crystal; symmetry; theory; remark; result
La6Ge3Se14; P3; r2SCAN+rVV10; -; volume 26.7 Å³/atom
Sr3BiSe4; I4/mmm; r2SCAN+rVV10; -; states at the Fermi level 0.11 per eV per atom
Mn2KRbBr6; C2/c; r2SCAN+U+rVV10; -; "electrons per atom (filled shells, Rb 4p) 6.0; band centre from the valence band top (filled shells, Rb 4p) -9.22 eV; electrons per atom (filled shells, K 3p) 6.0; band centre from the valence band top (filled shells, K 3p) -11.56 eV; electrons per atom (filled shells, Mn 3d) 5.2; band centre from the valence band top (filled shells, Mn 3d) -2.79 eV"
Sn3Zn6Y2; P-62m; DFT-r2SCAN; -; states at Fermi level with spin-orbit coupling 0.20 per eV per atom
La6CoRh2Au; R3; DFT-r2SCAN; metallic, and in good metals electrons carry most of the heat; "bulk over shear modulus 2.88; longitudinal sound speed 2.53 km/s; transverse sound speed 1.23 km/s; mean sound speed 1.39 km/s; Debye temperature 133 K; minimum lattice thermal conductivity 0.29 W/(m K)"
AmEuO4; R-3m; DFT-r2SCAN; -; net magnetic moment 1.67 μB/atom
K4AsH; C2/c; DFT-HSE06; -; calculated band gap 1.11 eV
V2ZnO6; C2/c; r2SCAN shifted to the HSE06 gap; -; "onset of direct absorption at 1 per μm 3.82 eV; calculated onset above band gap 0.20 eV; onset of direct absorption at 10 per μm 3.94 eV; direct absorption at 589 nm 0.00 per μm; efficiency of an ideal solar cell 0.5 μm thick by direct absorption 0.3 %"
Pt2W; I4/mmm; DFT-r2SCAN; -; "mean Bader charge (W) 1.05 e; mean Bader charge (Pt) -0.53 e"
SnZrSrRaO6; F-43m; DFT-r2SCAN; -; volume 14.4 Å³/atom
NdAlO3; R-3c; DFT-r2SCAN; -; bulk modulus 207 GPa
ZnCaGeO4; Cmcm; DFT-r2SCAN; -; distance to the next valence band 0.12 eV
BaCoPuO5; C2/c; r2SCAN+U; -; "calculated least direct gap 0.80 eV; calculated band gap with spin-orbit coupling 0.62 eV"
Sn3Ca2SrTe6; C2/m; r2SCAN+rVV10; -; "hole mass (at 21° from [10−1]) 0.39 m_e; hole mass (across that direction) 0.29 m_e"
GaY6Sb2; P-62m; r2SCAN+rVV10; -; "field gradient Vzz (Ga) -7.72 ×10²¹ V/m²; field gradient's asymmetry (Ga) 0.00; quadrupole coupling size (Ga) 31.9 MHz; highest NQR line (Ga) 16.0 MHz; field gradient Vzz (Sb) 0.41 ×10²¹ V/m²; field gradient's asymmetry (Sb) 0.00"
CrLi6O5Br; I-4m2; r2SCAN+U; -; "effective density of valence states at 300 K 9.4e+20 per cm³; distance to the next valence band of its spin 1.49 eV; distance to the valence top of the other spin 1.57 eV"